Calculated properties

Crystal	Case	Method	Remark	Result
a-HfO$_{2}$ slab with 6.7 surface OH per nm²	reaction Hf(NMe2)4 → HfC8H24N4(H)* (in which the surface's O-H bond parts, with what it took from the surface in brackets; Hf(NMe2)4 = tetrakis(dimethylamido)hafnium) at a full inhibitor layer of bis(dimethylamino)dimethylsilane (bound by SiMe2(NMe2)2 + H* → SiC4H12N* + C2H7N; 1.7 per nm²), less one molecule per cell,, 1.19 nm² of surface per supercell	r2SCAN+rVV10	one patch of a glass that a learned potential made; other bonds change too	Bader charge of the reacting O atom at the transition state -1.34 e; Bader charge of the reacting H atom at the transition state 0.56 e; Bader charge of the reacting N atom at the transition state -1.24 e
hcp Ru(0001) / P63/mmc Al3Ir(11-20) junction	bottom layer named first, 17:2 surface-cell coincidence, residual strain ≤ 2.5%, close-packed rows at 9° to those of the preceding crystal	r²SCAN	this method missed its lab check; an idealized interface	work of adhesion between bottom Ru and top Al$_{3}$Ir 4.09 J m⁻²